Relaxed structures from a DFT study of a Si vacancy near the interface of nitrided SiO2 on Si(110)

They can include metastable forms and reference structures, such as a clean host or a free molecule. Learned potentials proposed many of the starting structures, and made any amorphous part.

A periodic cell (H4N8O68Si154, charge -1, net moment 1 μB), relaxed in r2SCAN:
234
Lattice="10.8886 0 0 0 11.5491 0 -0.726 -0.4287 31.4864" pbc="T T T"
Si 1.329 7.771 0.537
Si 2.543 5.644 0.688
Si 7.75 1.762 0.865
Si 6.688 7.478 0.94
Si 2.822 9.524 0.882
Si 6.544 11.325 0.93
Si 7.978 5.499 0.96
Si 7.97 9.442 1.043
Si 1.265 11.344 0.987
Si 2.377 1.882 1.079
Si 1.096 3.848 1.093
Si 6.509 3.691 1.168
Si 10.795 7.598 2.617
Si 9.332 1.759 2.701
Si 3.838 5.694 2.745
Si 9.366 5.694 2.837
Si 10.623 3.73 2.938
Si 5.317 7.517 2.864
Si 3.973 9.453 2.9
Si 9.371 9.476 2.914
Si 5.237 11.404 2.884
Si 10.747 11.397 2.887
Si 3.809 1.751 2.957
Si 5.117 3.719 2.991
Si 7.995 1.778 4.686
Si 2.506 5.644 4.704
Si 1.153 7.562 4.671
Si 1.165 3.698 4.801
Si 6.628 3.717 4.791
Si 7.997 5.655 4.773
Si 6.628 7.549 4.807
Si 2.532 9.462 4.765
Si 7.996 9.468 4.824
Si 1.168 11.391 4.834
Si 6.643 11.406 4.774
Si 2.509 1.764 4.881
Si 3.886 5.621 6.65
Si 9.34 1.774 6.653
Si 5.274 3.705 6.715
Si 10.708 3.696 6.719
Si 9.349 5.623 6.706
Si 5.251 7.544 6.709
Si 10.707 7.55 6.655
Si 3.894 9.469 6.697
Si 5.272 11.388 6.709
Si 10.692 11.388 6.738
Si 3.916 1.77 6.757
Si 9.337 9.463 6.752
Si 7.98 1.76 8.594
Si 1.191 3.683 8.627
Si 6.63 3.694 8.63
Si 2.547 5.613 8.602
Si 7.989 5.622 8.637
Si 1.182 7.536 8.604
Si 6.611 7.534 8.638
Si 2.541 9.466 8.629
Si 6.623 11.378 8.65
Si 2.559 1.756 8.68
Si 7.98 9.452 8.675
Si 1.178 11.389 8.653
Si 9.343 1.754 10.526
Si -0.181 3.677 10.529
Si 5.271 3.689 10.543
Si 3.897 5.602 10.547
Si 3.926 1.747 10.605
Si 9.353 5.612 10.565
Si -0.164 7.531 10.565
Si 5.257 7.528 10.561
Si 9.348 9.441 10.6
Si 3.897 9.455 10.562
Si -0.187 11.377 10.572
Si 5.288 11.361 10.605
Si 1.167 3.677 12.444
Si 1.177 -0.164 12.492
Si 2.545 1.75 12.517
Si 7.976 1.755 12.45
Si 6.624 3.689 12.458
Si 2.552 5.589 12.489
Si 7.997 5.62 12.5
Si 1.203 7.513 12.507
Si 6.6 7.517 12.496
Si 2.544 9.462 12.496
Si 6.677 11.347 12.54
Si 8.039 9.391 12.569
Si -0.201 3.662 14.35
Si 5.187 3.708 14.312
Si -0.218 -0.178 14.395
Si 3.918 1.722 14.448
Si 9.303 1.752 14.386
Si 9.376 5.609 14.433
Si 5.184 7.469 14.391
Si 3.944 9.476 14.398
Si 5.321 -0.175 14.48
Si 3.722 5.538 14.53
Si 9.466 9.372 14.498
Si 0.032 7.416 14.569
Si 1.405 3.889 16.02
Si 6.522 3.729 16.21
Si 6.661 7.625 16.226
Si 1.087 -0.191 16.329
Si 2.383 1.782 16.259
Si 7.927 1.834 16.312
Si 7.909 5.646 16.309
Si 2.572 9.511 16.297
Si 8.083 9.493 16.412
Si 6.649 -0.157 16.479
Si 1.692 7.319 16.469
Si 3.519 5.948 17.741
Si 0.002 3.886 17.904
Si 4.93 3.891 17.93
Si 9.486 5.751 18.023
Si 5.151 7.64 17.965
Si 9.431 1.992 18.102
Si 0.083 7.547 18.119
Si 3.676 1.83 18.19
Si -0.271 -0.027 18.287
Si 5.107 0.003 18.335
Si 9.497 9.406 18.337
Si 3.814 9.509 18.276
O 0.973 4.065 19.248
O 5.966 4.236 19.208
H 8.652 2.164 19.367
O 3.205 5.961 19.385
O 5.854 7.415 19.435
O 2.762 9.018 19.483
O 0.663 0.253 19.619
O 9.094 5.958 19.645
O 8.638 9.032 19.708
N 0.647 7.171 19.777
O 5.636 0.515 19.869
N 3.112 1.423 19.863
Si 1.832 8.167 20.533
Si 1.61 1.095 20.61
Si 10.274 6.399 20.704
Si 4.563 1.346 20.807
Si 5.855 4.12 20.828
Si 1.027 3.983 20.864
Si 3.396 5.781 20.985
Si 5.867 7.174 21.022
O 4.855 2.904 21.119
O 0.859 2.413 21.22
Si 8.514 8.49 21.233
O 2.478 4.509 21.395
N 5.117 5.619 21.363
O 1.069 9.32 21.393
O 7.25 3.597 21.521
O 7.39 7.351 21.458
N -0.237 4.942 21.564
N 2.791 7.249 21.687
O 9.797 7.606 21.692
O 1.929 0.207 21.915
O 5.135 8.367 21.856
O 8.244 9.805 22.118
O 8.185 0.958 22.224
O 4.605 0.687 22.281
Si 1.697 10.293 22.511
Si 7.732 2.489 22.643
Si 3.795 8.204 22.748
O 3.092 9.636 23.01
Si 8.015 11.088 23.048
Si 9.968 4.549 23.099
O 9.093 3.167 23.233
Si 5.477 0.811 23.637
O 6.426 2.175 23.622
O 8.959 5.709 23.611
O 0.696 10.423 23.741
O 6.52 11.113 23.691
O 0.406 4.471 24.048
O 4.205 7.645 24.222
O 9.054 10.937 24.274
O 6.707 6.858 24.483
O 4.413 0.713 24.872
Si 8.111 6.162 24.916
Si -0.377 10.641 24.889
Si 5.289 7.013 25.247
Si 0.865 5.192 25.412
O 0.722 6.829 25.38
O 4.75 5.561 25.659
O 8.978 7.277 25.702
O 0.018 0.408 25.754
O 2.338 4.648 25.828
H 7.82 5.006 25.774
O -0.316 9.316 25.832
Si -0.433 7.728 26.143
Si 4.135 -0.044 26.278
O 4.973 10.145 26.284
O -0.278 4.76 26.48
Si 3.783 4.709 26.597
O 5.523 7.753 26.685
O 2.61 11.079 26.701
O 4.619 3.326 26.82
Si -0.454 0.8 27.246
O 8.948 0.159 27.397
Si 5.606 9.19 27.411
O 4.715 0.846 27.488
O -0.468 2.381 27.498
O 7.133 9.671 27.647
O -0.299 7.472 27.738
Si -0.208 3.93 27.847
Si 4.837 2.328 28.083
O 3.544 5.341 28.076
Si 1.893 10.74 28.134
O 0.606 0.147 28.293
O 1.48 9.195 28.384
Si 8.184 10.66 28.361
O 1.251 4.157 28.483
O 4.788 9.221 28.841
O 9.592 4.534 28.88
O 6.199 2.308 28.962
Si 0.678 7.887 28.953
O 9.328 9.738 29.03
O 3.636 2.723 29.073
Si 2.299 5.218 29.119
O 1.736 6.713 29.238
O 2.955 11.052 29.335
O 7.405 -0.007 29.469
O 8.597 2.373 29.792
Si 7.237 1.529 29.972
Si 3.987 9.996 30.039
Si 9.131 3.824 30.256
H 2.734 0.981 30.521
N -0.112 8.03 30.494
Si 3.44 3.113 30.63
Si 9.668 9.346 30.557
N 2.641 4.653 30.704
O 8.077 4.776 31.026
O 3.108 9.044 31.026
O 4.971 10.859 30.983
N 2.65 1.733 31.199
O -0.49 3.498 31.18
H 5.087 7.084 31.217
O -0.559 10.664 31.248
O 4.888 3.372 31.282
O 8.28 8.938 31.25

A periodic cell (H4N8O68Si154), relaxed in r2SCAN:
234
Lattice="10.8886 0 0 0 11.5491 0 -0.726 -0.4287 31.4864" pbc="T T T"
Si 1.303 7.765 0.55
Si 2.508 5.631 0.692
Si 7.713 1.762 0.893
Si 7.906 5.5 0.924
Si 6.611 7.477 0.941
Si 2.769 9.535 0.909
Si 6.507 11.326 0.946
Si 7.92 9.428 1.026
Si 1.194 11.338 1.026
Si 2.287 1.882 1.071
Si 1.027 3.865 1.085
Si 6.449 3.679 1.172
Si 10.726 7.584 2.624
Si 9.263 1.753 2.735
Si 3.773 5.686 2.763
Si 9.278 5.689 2.824
Si 3.731 1.749 2.947
Si 10.544 3.731 2.93
Si 5.243 7.513 2.877
Si 3.904 9.451 2.933
Si 9.294 9.46 2.916
Si 5.167 11.401 2.889
Si 10.665 11.384 2.917
Si 5.05 3.712 2.997
Si 7.903 1.766 4.708
Si 2.418 5.631 4.716
Si 1.063 7.547 4.691
Si 1.072 3.688 4.801
Si 6.535 3.705 4.81
Si 7.902 5.644 4.767
Si 6.532 7.536 4.829
Si 2.442 9.448 4.793
Si 7.9 9.452 4.818
Si 6.549 11.395 4.789
Si 2.418 1.753 4.873
Si 1.079 11.378 4.86
Si 9.231 1.754 6.677
Si 5.163 3.686 6.728
Si 10.593 3.681 6.709
Si 3.775 5.603 6.677
Si 9.24 5.609 6.704
Si 5.139 7.525 6.732
Si 10.603 7.532 6.676
Si 3.78 9.448 6.742
Si 9.228 9.443 6.748
Si 5.159 11.367 6.719
Si 3.802 1.751 6.762
Si 10.583 11.366 6.755
Si 7.853 1.731 8.613
Si 1.052 3.661 8.624
Si 6.508 3.673 8.647
Si 2.412 5.589 8.626
Si 7.87 5.602 8.632
Si 2.409 1.732 8.667
Si 1.054 7.516 8.65
Si 6.488 7.509 8.666
Si 2.418 9.441 8.687
Si 7.857 9.425 8.661
Si 1.041 11.355 8.683
Si 6.495 11.351 8.663
Si 10.549 3.637 10.515
Si 5.12 3.652 10.546
Si 3.768 1.725 10.58
Si 9.197 1.706 10.553
Si 3.76 5.583 10.572
Si 9.212 5.585 10.567
Si 5.115 7.502 10.593
Si 10.59 7.503 10.624
Si 3.761 9.428 10.643
Si 9.184 9.396 10.601
Si 10.559 11.327 10.607
Si 5.127 11.357 10.602
Si 1.039 3.632 12.394
Si 2.419 1.707 12.507
Si 7.859 1.715 12.505
Si 6.473 3.631 12.452
Si 2.375 5.555 12.5
Si 7.804 5.561 12.464
Si 7.765 9.393 12.495
Si 1.061 11.343 12.516
Si 6.467 11.339 12.548
Si 6.379 7.437 12.574
Si 1.049 7.51 12.61
Si 2.43 9.421 12.621
Si 5.084 3.568 14.339
Si -0.254 3.726 14.326
Si -0.28 -0.182 14.439
Si 3.819 1.606 14.417
Si 9.283 1.78 14.405
Si 9.169 5.576 14.362
Si 9.168 9.515 14.35
Si 10.44 7.552 14.482
Si 5.168 11.259 14.54
Si 3.498 5.299 14.556
Si 4.977 7.34 14.562
Si 3.732 9.338 14.631
Si 1.531 3.949 15.876
Si 6.439 3.664 16.222
Si 2.404 1.783 16.269
Si 7.948 1.861 16.335
Si 7.801 5.554 16.287
Si 6.615 7.573 16.272
Si 7.909 9.552 16.31
Si 1.087 -0.196 16.387
Si 6.591 -0.08 16.46
Si 2.528 9.467 16.706
Si -0.289 7.611 16.836
Si 0.217 3.973 17.835
Si 9.574 5.748 17.765
Si 1.679 7.337 17.907
Si 4.969 3.885 18.017
Si 3.675 5.964 18.025
Si 9.559 2.076 18.065
Si 5.276 7.677 18.126
Si 9.475 9.423 18.069
Si 3.696 1.851 18.234
Si -0.236 -0.001 18.313
Si 5.218 0.115 18.383
Si 4.052 9.623 18.452
O 1.158 4.197 19.199
H 8.874 2.436 19.343
O 6.039 4.239 19.255
O 9.491 6.17 19.36
O 8.737 8.911 19.448
O 3.517 5.841 19.648
O 5.955 7.449 19.597
O 0.716 0.224 19.651
N 1.16 7.301 19.661
O 3.198 9.179 19.815
O 5.767 0.694 19.876
N 3.179 1.425 19.911
Si -0.249 6.541 20.457
Si 1.662 1.103 20.636
Si 2.168 8.254 20.691
Si 1.182 4.054 20.839
Si 4.644 1.412 20.852
Si 5.976 4.115 20.883
Si 8.71 8.499 21.026
O 0.922 2.479 21.122
O 4.895 2.97 21.187
Si 3.608 5.764 21.242
Si 6.089 7.159 21.177
N -0.076 5.086 21.426
O 7.663 7.327 21.416
O 10.091 7.742 21.403
O 7.383 3.527 21.454
O 2.587 4.525 21.542
N 5.347 5.603 21.55
O 1.297 9.332 21.53
O 8.409 9.87 21.818
N 3.045 7.283 21.861
O 1.972 0.273 21.982
O 5.438 8.333 22.092
O 8.432 0.982 22.173
O 4.733 0.708 22.297
Si 7.931 2.489 22.603
Si 1.921 10.349 22.617
Si 4.039 8.27 22.903
Si 8.217 11.061 22.886
Si 10.091 4.703 22.972
O 3.374 9.743 23.025
O 9.264 3.281 23.115
O 9.052 5.838 23.486
Si 5.675 0.772 23.617
O 6.639 2.133 23.594
O 6.728 11.079 23.552
O 1.016 10.414 23.921
O 0.505 4.624 23.953
O 9.279 10.779 24.062
O 4.315 7.729 24.403
O 6.778 6.841 24.535
O 4.64 0.632 24.875
Si 8.221 6.163 24.85
Si -0.238 10.613 24.884
Si 0.93 5.216 25.39
O 0.817 6.853 25.437
Si 5.395 6.996 25.363
H 7.995 4.93 25.614
O -0.019 0.43 25.726
O 4.814 5.545 25.713
O 9.066 7.256 25.685
O 2.388 4.639 25.813
O -0.255 9.319 25.866
Si -0.367 7.731 26.171
Si 4.222 -0.084 26.277
O 4.979 10.059 26.339
O -0.241 4.725 26.405
Si 3.813 4.694 26.621
O 2.663 11.102 26.668
O 4.627 3.301 26.844
O 5.644 7.694 26.814
Si -0.453 0.809 27.233
O 8.951 0.172 27.414
O 4.78 0.817 27.489
O -0.463 2.387 27.497
Si 5.638 9.155 27.495
O 7.146 9.691 27.7
Si -0.221 3.947 27.81
O -0.277 7.464 27.766
Si 4.834 2.298 28.105
O 3.545 5.322 28.096
Si 1.925 10.746 28.093
O 0.633 0.147 28.246
O 1.501 9.203 28.371
Si 8.202 10.681 28.395
O 1.218 4.21 28.475
O 9.546 4.542 28.821
O 4.802 9.194 28.911
O 6.178 2.305 29.012
Si 0.702 7.905 28.971
O 9.346 9.748 29.045
O 3.601 2.67 29.068
Si 2.29 5.232 29.129
O 1.773 6.744 29.272
O 2.973 11.056 29.306
O 7.429 0.002 29.514
O 8.584 2.39 29.813
Si 7.233 1.536 30.007
Si 3.968 10.005 30.062
Si 9.091 3.866 30.22
H 2.632 0.951 30.508
N -0.114 8.036 30.505
Si 3.371 3.072 30.619
Si 9.641 9.329 30.572
N 2.605 4.631 30.709
O 8.011 4.801 30.988
O 4.937 10.888 31.001
O 3.062 9.087 31.059
N 2.535 1.713 31.173
O -0.53 3.595 31.161
H 4.989 7.09 31.236
O 8.243 8.897 31.243
O 4.81 3.296 31.301
O -0.631 10.65 31.295

A periodic cell (H4N8O68Si154), relaxed in r2SCAN:
234
Lattice="10.8886 0 0 0 11.5491 0 -0.726 -0.4287 31.4864" pbc="T T T"
Si 1.327 7.79 0.546
Si 2.541 5.661 0.689
Si 7.741 1.788 0.873
Si 7.966 5.534 0.943
Si 6.676 7.516 0.931
Si 2.809 9.552 0.894
Si 6.528 11.355 0.923
Si 7.96 9.478 1.034
Si 1.249 11.369 0.991
Si 2.355 1.908 1.088
Si 1.084 3.88 1.099
Si 6.506 3.721 1.169
Si 10.781 7.65 2.611
Si 9.318 1.814 2.71
Si 3.833 5.746 2.744
Si 9.351 5.749 2.826
Si 10.607 3.786 2.945
Si 5.306 7.574 2.857
Si 3.963 9.511 2.908
Si 9.357 9.532 2.908
Si 5.221 11.464 2.88
Si 10.729 11.452 2.888
Si 3.795 1.811 2.962
Si 5.111 3.775 2.993
Si 7.981 1.857 4.695
Si 2.492 5.72 4.7
Si 1.139 7.637 4.657
Si 6.627 -0.062 4.769
Si 1.149 3.776 4.81
Si 6.614 3.794 4.798
Si 7.982 5.73 4.765
Si 6.615 7.626 4.8
Si 2.516 9.539 4.764
Si 7.977 9.547 4.812
Si 1.155 11.47 4.831
Si 2.493 1.844 4.884
Si 3.869 5.719 6.647
Si 10.69 7.648 6.63
Si 5.254 -0.056 6.703
Si 10.676 -0.06 6.734
Si 9.326 1.876 6.662
Si 5.255 3.803 6.722
Si 10.694 3.796 6.732
Si 9.336 5.719 6.697
Si 5.232 7.643 6.698
Si 3.878 9.573 6.693
Si 9.322 9.565 6.734
Si 3.897 1.871 6.759
Si 6.608 -0.04 8.641
Si 7.967 1.888 8.607
Si 1.174 3.802 8.65
Si 6.607 3.812 8.642
Si 2.525 5.733 8.597
Si 7.973 5.732 8.626
Si 1.166 7.66 8.568
Si 6.604 7.651 8.615
Si 2.526 9.593 8.625
Si 7.956 9.58 8.646
Si 1.153 -0.032 8.653
Si 2.539 1.877 8.681
Si 3.89 5.747 10.53
Si -0.211 7.678 10.493
Si 5.254 7.664 10.533
Si 3.907 9.6 10.545
Si -0.218 -0.016 10.572
Si 5.287 -0.027 10.603
Si 3.901 1.882 10.607
Si 9.308 1.923 10.56
Si -0.183 3.818 10.572
Si 5.245 3.822 10.564
Si 9.332 5.737 10.554
Si 9.322 9.597 10.56
Si 2.514 5.778 12.45
Si 1.148 7.683 12.405
Si 6.62 7.663 12.445
Si 1.164 -0.036 12.477
Si 6.682 -0.004 12.542
Si 2.541 1.879 12.533
Si 7.978 1.974 12.531
Si 1.194 3.825 12.493
Si 6.519 3.88 12.536
Si 7.98 5.736 12.495
Si 2.539 9.6 12.457
Si 7.997 9.574 12.509
Si 5.241 7.716 14.337
Si 3.957 9.682 14.347
Si -0.223 -0.059 14.376
Si 9.41 1.932 14.437
Si 5.045 3.956 14.444
Si 9.373 5.718 14.416
Si -0.12 7.623 14.394
Si 9.364 9.538 14.435
Si 5.341 0.003 14.483
Si 3.901 1.889 14.476
Si -0.033 3.885 14.494
Si 3.615 6.017 14.52
Si 1.63 7.427 16.003
Si 6.567 3.723 16.2
Si 6.613 7.602 16.243
Si 2.549 9.586 16.204
Si 1.078 -0.113 16.307
Si 2.443 1.813 16.334
Si 7.962 1.828 16.298
Si 7.92 5.659 16.291
Si 1.513 3.958 16.403
Si 8.064 9.474 16.409
Si 6.66 -0.155 16.482
Si 3.542 5.324 17.795
Si 4.951 7.38 17.871
Si 5.165 3.609 18.036
Si 9.509 5.646 17.993
Si 0.218 7.352 18
Si -0.072 3.717 18.057
Si 3.752 1.647 18.238
Si 9.352 1.86 18.174
Si 3.752 9.338 18.198
Si 9.609 9.294 18.241
Si 5.125 -0.199 18.349
Si -0.245 -0.101 18.279
O 6.202 4.02 19.277
H 8.553 1.983 19.429
O 0.917 3.92 19.37
O 3.183 5.589 19.386
O 5.642 7.199 19.352
O 2.721 8.912 19.434
O 0.683 0.196 19.605
O 9.127 5.869 19.602
O 8.766 8.904 19.608
N 0.687 7.035 19.711
O 5.626 0.297 19.896
N 3.145 1.318 19.898
Si 1.848 8.033 20.508
Si 1.637 0.985 20.637
Si 10.3 6.277 20.674
Si 4.599 1.191 20.837
Si 5.95 3.967 20.885
Si 5.848 7.024 20.942
Si 1.017 3.844 20.982
Si 3.415 5.578 21.001
O 4.939 2.747 21.111
Si 8.54 8.384 21.132
O 7.396 7.248 21.231
O 0.88 2.268 21.316
N 5.147 5.456 21.344
O 1.081 9.156 21.403
O 2.476 4.358 21.509
O 7.319 3.496 21.633
N -0.253 4.843 21.596
N 2.846 7.103 21.614
O 9.802 7.494 21.64
O 5.181 8.212 21.83
O 1.964 0.042 21.891
O 8.221 9.7 22.003
O 8.237 0.849 22.248
O 4.637 0.567 22.319
Si 1.724 10.142 22.51
Si 7.799 2.365 22.727
Si 3.835 8.058 22.715
O 3.132 9.487 22.959
Si 8.039 10.945 23.01
Si 9.967 4.477 23.151
O 9.152 3.058 23.318
O 8.934 5.622 23.632
Si 5.522 0.687 23.67
O 6.483 2.039 23.68
O 6.555 10.977 23.679
O 0.765 10.307 23.765
O 0.43 4.445 24.06
O 4.218 7.521 24.199
O 9.098 10.735 24.204
O 6.725 6.817 24.502
O 4.448 0.633 24.89
Si 8.123 6.116 24.948
Si -0.344 10.552 24.881
Si 5.304 6.951 25.265
Si 0.89 5.158 25.429
O 0.758 6.795 25.404
O -0.023 0.362 25.707
O 4.785 5.498 25.69
O 9.012 7.244 25.684
O 2.357 4.603 25.834
H 7.83 4.986 25.837
O -0.273 9.27 25.874
Si -0.408 7.683 26.164
Si 4.137 -0.095 26.304
O 4.963 10.089 26.305
O -0.27 4.731 26.479
Si 3.795 4.66 26.617
O 5.52 7.71 26.697
O 2.603 11.046 26.697
O 4.616 3.272 26.834
Si -0.476 0.765 27.208
O 8.923 0.13 27.372
Si 5.599 9.143 27.436
O 4.714 0.797 27.514
O -0.478 2.347 27.468
O 7.122 9.636 27.677
Si -0.216 3.894 27.842
O -0.305 7.424 27.759
Si 4.833 2.283 28.103
O 3.536 5.304 28.086
Si 1.877 10.711 28.127
O 0.584 0.113 28.255
O 1.475 9.165 28.384
Si 8.179 10.64 28.364
O 1.238 4.125 28.492
O 9.578 4.51 28.861
O 4.774 9.194 28.861
O 6.2 2.281 28.974
Si 0.673 7.864 28.965
O 9.338 9.729 29.024
O 3.634 2.692 29.089
Si 2.286 5.192 29.123
O 1.73 6.69 29.252
O 2.932 11.037 29.33
O 7.425 -0.019 29.484
O 8.601 2.369 29.813
Si 7.246 1.517 29.983
Si 3.975 9.998 30.044
Si 9.118 3.834 30.253
H 2.712 0.977 30.538
N -0.113 8.034 30.505
Si 3.435 3.105 30.639
Si 9.67 9.355 30.556
N 2.63 4.642 30.712
O 8.059 4.796 31.009
O 3.1 9.059 31.047
O 4.959 10.879 30.973
N 2.645 1.729 31.218
O -0.504 3.544 31.19
H 5.071 7.127 31.213
O -0.563 10.678 31.245
O 4.881 3.378 31.287
O 8.277 8.959 31.25

A periodic cell (H4N8O68Si154, charge +1, net moment 1 μB), relaxed in r2SCAN:
234
Lattice="10.8886 0 0 0 11.5491 0 -0.726 -0.4287 31.4864" pbc="T T T"
Si 1.333 7.774 0.537
Si 2.545 5.648 0.684
Si 7.754 1.768 0.865
Si 6.685 7.485 0.933
Si 2.822 9.529 0.883
Si 6.547 11.333 0.926
Si 7.975 5.508 0.954
Si 7.967 9.448 1.038
Si 1.264 11.348 0.98
Si 2.372 1.887 1.074
Si 1.098 3.856 1.091
Si 6.513 3.696 1.167
Si 10.795 7.607 2.611
Si 9.334 1.768 2.696
Si 3.842 5.703 2.74
Si 9.369 5.705 2.829
Si 10.622 3.74 2.935
Si 5.317 7.527 2.857
Si 3.977 9.464 2.899
Si 9.373 9.486 2.907
Si 5.237 11.416 2.88
Si 10.746 11.407 2.88
Si 3.809 1.762 2.951
Si 5.117 3.728 2.988
Si 7.997 1.792 4.678
Si 2.505 5.658 4.692
Si 1.155 7.576 4.66
Si 1.167 3.711 4.794
Si 6.632 3.73 4.781
Si 7.999 5.667 4.763
Si 6.634 7.563 4.795
Si 2.532 9.475 4.757
Si 7.997 9.482 4.813
Si 1.171 11.405 4.823
Si 6.646 11.421 4.764
Si 2.509 1.777 4.874
Si 9.343 1.79 6.642
Si 3.892 5.638 6.631
Si 10.708 7.566 6.641
Si 3.921 1.787 6.744
Si 5.276 3.721 6.702
Si 10.708 3.712 6.709
Si 9.353 5.64 6.694
Si 5.253 7.561 6.692
Si 3.899 9.487 6.683
Si 9.341 9.481 6.738
Si 5.275 11.405 6.697
Si 10.694 11.404 6.725
Si 7.984 1.78 8.582
Si 1.197 3.701 8.614
Si 6.633 3.713 8.615
Si 2.547 5.633 8.576
Si 7.991 5.64 8.622
Si 1.188 7.558 8.585
Si 6.617 7.554 8.615
Si 2.547 9.487 8.612
Si 1.184 11.409 8.635
Si 6.628 11.4 8.636
Si 2.563 1.774 8.664
Si 7.981 9.474 8.657
Si 9.353 1.777 10.509
Si -0.176 3.701 10.515
Si 5.272 3.706 10.529
Si 3.91 5.626 10.509
Si 9.36 5.635 10.546
Si -0.164 7.556 10.541
Si 5.261 7.556 10.534
Si 3.904 9.482 10.545
Si 3.929 1.767 10.588
Si 9.355 9.469 10.575
Si -0.18 11.4 10.552
Si 5.296 11.388 10.592
Si 7.993 1.776 12.438
Si 1.189 3.691 12.422
Si 6.64 3.708 12.432
Si 2.534 5.628 12.435
Si 6.63 7.552 12.446
Si 1.175 -0.149 12.477
Si 2.549 1.759 12.499
Si 8 5.642 12.479
Si 1.19 7.55 12.486
Si 8.051 9.43 12.544
Si 2.547 9.484 12.473
Si 6.681 11.374 12.534
Si -0.226 3.711 14.292
Si 5.23 3.696 14.312
Si 3.915 5.627 14.315
Si -0.205 -0.166 14.388
Si 3.925 1.741 14.422
Si 9.305 1.755 14.396
Si 9.348 5.648 14.43
Si 5.255 7.569 14.362
Si 3.933 9.515 14.378
Si 5.329 -0.155 14.48
Si -0.004 7.452 14.536
Si 9.443 9.402 14.493
Si 1.144 3.619 16.149
Si 6.537 3.717 16.221
Si 6.665 7.618 16.24
Si 1.066 -0.203 16.342
Si 2.469 1.726 16.291
Si 7.924 1.813 16.319
Si 7.907 5.634 16.321
Si 2.58 9.502 16.287
Si 1.603 7.34 16.425
Si 8.085 9.489 16.431
Si 6.636 -0.171 16.491
Si 3.487 5.838 17.754
Si 4.989 3.82 17.971
Si 5.128 7.604 17.965
Si -0.123 3.833 18.059
Si 9.435 5.747 18.078
Si 9.343 1.911 18.17
Si 0.072 7.503 18.155
Si -0.266 -0.056 18.321
Si 3.685 1.793 18.253
Si 3.773 9.47 18.289
Si 5.111 -0.048 18.366
Si 9.494 9.382 18.36
O 6.014 4.2 19.227
O 0.945 4.026 19.299
H 8.537 2.05 19.419
O 3.187 5.89 19.38
O 5.824 7.347 19.417
O 2.718 8.975 19.47
O 0.67 0.251 19.631
O 9.058 5.958 19.687
O 8.638 9.011 19.719
N 0.63 7.135 19.8
O 5.625 0.453 19.894
N 3.114 1.394 19.896
Si 1.812 8.139 20.562
Si 1.61 1.073 20.652
Si 4.571 1.305 20.847
Si 10.252 6.378 20.752
Si 1.009 3.957 20.928
Si 5.874 4.089 20.858
Si 3.389 5.744 21
Si 5.856 7.144 21.023
O 4.866 2.871 21.101
O 0.853 2.384 21.262
Si 8.5 8.482 21.259
O 2.474 4.476 21.415
N 5.11 5.587 21.355
O 7.379 7.333 21.436
O 1.058 9.3 21.407
O 7.259 3.575 21.555
N -0.26 4.919 21.592
N 2.79 7.218 21.682
O 9.784 7.601 21.717
O 5.116 8.345 21.826
O 1.937 0.171 21.933
O 8.212 9.799 22.119
O 4.609 0.666 22.315
O 8.181 0.941 22.254
Si 1.688 10.263 22.543
Si 7.734 2.467 22.692
Si 3.798 8.176 22.758
O 3.088 9.601 23.009
Si 8.008 11.07 23.083
Si 9.959 4.533 23.151
O 9.095 3.145 23.273
O 6.418 2.163 23.65
O 8.946 5.694 23.633
Si 5.474 0.796 23.684
O 6.516 11.098 23.724
O 0.689 10.403 23.76
O 0.419 4.468 24.057
O 4.217 7.613 24.214
O 9.056 10.896 24.288
O 6.713 6.856 24.493
O 4.397 0.707 24.896
Si 8.112 6.162 24.949
Si -0.375 10.628 24.923
Si 5.297 6.998 25.265
Si 0.878 5.189 25.429
O 0.732 6.825 25.384
O 4.762 5.545 25.664
O 8.99 7.282 25.706
O 0.011 0.408 25.761
O 2.349 4.641 25.83
H 7.819 5.013 25.812
O -0.299 9.308 25.863
Si -0.42 7.719 26.162
Si 4.123 -0.053 26.307
O 4.956 10.134 26.289
O -0.277 4.758 26.48
Si 3.793 4.697 26.608
O 5.521 7.749 26.693
O 2.597 11.079 26.717
O 4.625 3.312 26.824
Si -0.46 0.803 27.258
O 8.942 0.159 27.399
Si 5.601 9.188 27.421
O 4.719 0.833 27.509
O -0.47 2.384 27.501
O 7.127 9.674 27.647
O -0.286 7.448 27.752
Si -0.209 3.933 27.853
Si 4.842 2.321 28.093
O 3.55 5.337 28.08
Si 1.881 10.741 28.151
O 0.595 0.149 28.306
O 1.472 9.195 28.396
Si 8.182 10.658 28.365
O 1.25 4.167 28.486
O 4.785 9.222 28.849
O 9.588 4.54 28.879
O 6.205 2.306 28.97
Si 0.685 7.881 28.965
O 9.326 9.729 29.027
O 3.639 2.723 29.078
Si 2.305 5.22 29.123
O 1.753 6.718 29.257
O 2.947 11.052 29.349
O 7.413 -0.011 29.481
O 8.605 2.375 29.8
Si 7.247 1.529 29.973
Si 3.986 10 30.045
Si 9.129 3.832 30.255
H 2.739 0.98 30.526
N -0.112 8.028 30.502
Si 3.443 3.113 30.633
Si 9.668 9.345 30.555
N 2.644 4.652 30.709
O 8.071 4.783 31.024
O 3.114 9.046 31.038
O 4.97 10.867 30.986
N 2.656 1.732 31.205
O -0.493 3.519 31.185
H 5.078 7.09 31.216
O -0.562 10.663 31.248
O 4.89 3.373 31.287
O 8.281 8.937 31.253
